First-principles data

| Formula | Symmetry | System | Theory | Remark | Result |
|---|---|---|---|---|---|
| monoclinic InGaZnO4 | P2/m | interstitial hydrogen (H_{i}) diffusion, with its cations ordered, path: the lowest for long-range travel along one line, charge +1 | hybrid DFT (HSE06) | not checked against measurements | diffusion energy barrier 0.38 eV |
| model SiOCH: methylated a-SiO2, 2.8 Si-CH3 nm⁻², 1.4 OH nm⁻² | - | reaction Ru(tmm)(CO)3 → Ru(tmm)(CO)2* + CO (Ru(tmm)(CO)3 = tricarbonyl(trimethylenemethane)ruthenium) at a full inhibitor layer of methanesulfonic acid (bound by MeSO3H + OH* → CH3SO3* + H2O; 0.7 per nm²), in-plane cell area 1.45 nm² | rev-vdW-DF2//r2SCAN+rVV10 | not checked against measurements; one patch of a glass that a learned potential made; the slab may have a lower form | transition-state energy relative to the separated reactants 1.43 eV; ETS − EIS, with the adsorbed state as initial state (IS) 1.84 eV; change in transition-state energy due to the inhibitor (inhibited − uninhibited, most favorable site on each) 0.22 eV; reaction energy before product desorption, relative to the separated reactants 1.26 eV; ΔEr for non-interacting reactants going to non-interacting products 1.45 eV |
| V_O near the a-Al2O3/a-InGaZn4O7 interface | - | a-InGaZn4O7 side, 5.0 Å from interface 1, local coordination 1 Ga + 3 Zn | hybrid DFT (HSE06) | one site in one model; the glass itself may hold the carrier; includes a wider rearrangement of the stack; a lower structure may be missing; this method missed its lab check; includes rebonding | mass-weighted distortion ΔQ (+2/0) 42.5 amu^½ Å |
| (0001) surface of In0.25Ga0.75N, hydrogen-terminated away from the reaction site | - | reaction Mg(C5H5)2(g) + NH2* → NH(MgC5H5)* + C5H6(g) (exchange with a surface group; the two bonds swap partners) at a surface Ga atom, 75% H coverage of the top-layer atoms, H bonded to a neighbouring Ga, lateral cell area 1.11 nm² | RPBE//r2SCAN+rVV10 | not checked against measurements; one random arrangement of the alloy | energy change on going from the separated reactants to the separated products 0.29 eV; reaction energy to the adsorbed product state, referenced to the separated reactants, before desorption 0.61 eV; product desorption energy -0.33 eV |